Calculated properties

Q: What does RPBE//rev-vdW-DF2 give for H₂O* + Cl* → HCl* + OH* on Ti₅Si₃(0001) (Si/Ti termination) (remark: not checked against measurements; the program warned about an electronic state)?
A: The ΔrE for separately adsorbed species is 0.92 eV.

Q: What does DD-r2SCAN give for Mg_Si-O_C in 4H-SiC (ground-state configuration in each charge state) (remark: not checked against measurements)?
A: The acceptor level (0/1-) above Ev is 3.08 eV, the linear pressure coefficient of ε(0/-1) − E_VBM is 20 meV/GPa and the pressure coefficient of the energy separation from the (0/-1) level up to the CBM is -17 meV/GPa.

Q: What does r2SCAN ΔSCF give for Al_Y-F_O in cubic Y₂O₃ (charge -1, on the Y site with 6 O at 2.25 to 2.33 Å, atom: F with 3 Y at 2.26 to 2.38 Å and 2 O at 2.82 to 2.83 Å, part of the defect) (remark: such values missed their lab check, which had only other elements)?
A: The F 1s core-level binding energy shift relative to substitutional F on the O site in charge state +1 is -1.16 eV, the F 1s initial-state CLS vs. F_O (q = +1) is -1.22 eV and the final-state screening term in ΔEB(F 1s) relative to F_O(q = +1) is 0.06 eV.

Q: What does HSE06 on r2SCAN geometries give for the F-43m SiGe host with oxygen incorporated at 3.12% of the silicon lattice positions (7.3×10²⁰ cm⁻³) (ordered alloy at its undoped r2SCAN lattice constants, regularly spaced neutral dopants with local 3m symmetry, without spin-orbit effects) (remark: not checked against measurements; another form is close in energy, and other methods may prefer it; other states lie between the host-like edges)?
A: The calculated dopant-induced band-gap change ΔEg between host-derived band edges is 0.211 eV and the calculated Eg between filled and empty bands (doped supercell, sampled k-points) is 0.487 eV.

Q: What does r2SCAN give for Pᵢ in Ni₃Al (space group Pm3̄m, cubic) (at 1 bar P2, assuming no compound formation) (remark: not checked against measurements; run without spin, though r2SCAN would give the crystal moments)?
A: The base-10 logarithm of the solid solubility of phosphorus at 400 °C in atoms per matrix atom is -2.1 and the base-10 logarithm of the solid solubility of phosphorus at 800 °C in atoms per matrix atom is -3.4.

Task: estimate the optB88-vdW//rev-vdW-DF2 result for the elementary step NH₃* → NH₂* + H* on C₆H₆-covered Mo(321) with 1.2 preadsorbed C₆H₆ per nm² (in-plane cell area 1.67 nm²) (remark: the same calculation in rev-vdW-DF2 missed its lab check on clean surfaces' barriers; any barrier to entering the layer is left out).
Answer: ETS − E(gas-phase reactant) -0.45 eV

Q: What does rev-vdW-DF2 give for an ordered monolayer of the thiol C6H6S (R-SH → RS* + ½ H2, R = phenyl) on bare Rh(111) (4.6 molecules per nm², 2 per cell) (remark: this kind of calculation missed its lab check; such tilts were far too large)?
A: The average chain tilt angle with respect to the surface normal is 16.5 °.

Task: estimate the LAK on r2SCAN geometries result for AlN (space group P6_3mc) doped with 6.7×10²⁰ cm⁻³ of Te replacing 1.39% of the N atoms (periodic array of neutral dopants, undoped r2SCAN lattice, site symmetry m, no SOC) (remark: not checked against measurements).
Answer: calculated mean energy of the majority-spin Te p level in the gap relative to the VBM 0.69 eV, calculated bottom of the majority-spin Te p level in the gap above the valence band edge 0.47 eV, calculated top of the majority-spin-channel Te p defect band in the gap, referenced to the VBM 0.90 eV, electron filling of the majority-spin tellurium p level in the bandgap 100 % and Te weight of the majority-spin Te p gap level 39 %